[r2SCAN with half a core hole] amorphous InGaZnO₄, O atom (neighbours Zn at 2.00 Å (which has 4 O), In at 2.15 Å (6 O), In at 2.16 Å (6 O), In at 2.20 Å (6 O)), defect-free, quenched sample 2, 1 eV broadening, energy scale calibrated to ZnO's measured peak (remark: such values missed their lab check; a learned potential made the glass): onset of the O K-edge absorption (where the cross-section reaches 0.25 Mb) = 531.76 eV, centroid of the O K-edge absorption (over 528 to 548 eV) = 538.70 eV, peak energy of the O K-edge absorption (1st of 4 peaks) = 533.8 eV, peak energy of the O K-edge absorption (2nd of 4 peaks) = 535.4 eV, peak energy of the O K-edge absorption (3rd of 4 peaks) = 537.6 eV, peak energy of the O K-edge absorption (4th of 4 peaks) = 540.1 eV
[ωB97M-V//r2SCAN+rVV10] amorphous Si₃N₄ with 4.3×10¹⁴ cm⁻² NH₂ and 4.3×10¹⁴ cm⁻² NH, Mo(CO)6 adsorbed on a full inhibitor layer of butanal (bound by butanal → C4H8O*; 0.9 per nm²), 1.16 nm² cell (remark: not checked against measurements; one patch of a glass that a learned potential made; the slab has a lower form): molecular adsorption energy (negative if bound) = -0.66 eV
[hybrid DFT (HSE06)] O vacancy holding two H in amorphous In-Ga-Zn oxide (In:Ga:Zn = 10:1:1) (remark: a learned potential made the glass; not checked against measurements; in r2SCAN it would probably ionise first at some sites): standard deviation over sites of the lowest single-hop barrier (charge 0, H moves among the metals) = 0.30 eV
[DFT (r2SCAN)] amorphous In-Zn oxide (In:Zn = 1:1), Zn atom (bonded to 4 O; 2.46 Å from the defect) at an O vacancy holding two H (charge +2; as one H on metal and a hydroxyl; the missing O was bonded to 2 In and 1 Zn; nearest metals Zn at 1.9 Å, In at 2.0 Å, In at 2.3 Å, In at 3.2 Å and In at 3.4 Å) (remark: not checked against measurements; a learned potential made the glass; without the cell's charged background, about 0.2 eV higher per unit of positive charge; with the core hole its sign may differ): initial-state Zn 1s binding-energy shift (relative to its element's mean in the defect-free film) = 0.21 eV, initial-state Zn 1s binding-energy shift (relative to the same atom without the defect) = 0.25 eV